Computed values

rev-vdW-DF2 predicts that the reaction Ru(PF3)4* → Ru(PF3)3* + PF3* on Ru(0001) (remark: this method missed its lab check; the saddle has no imaginary mode on a rigid slab) has an activation barrier relative to the adsorbed reactant of 0.03 eV.